Calculated properties

Q: What does r2SCAN meta-GGA give for BiInTe (space group Pnma)?
A: The formation enthalpy is -0.3 eV/atom.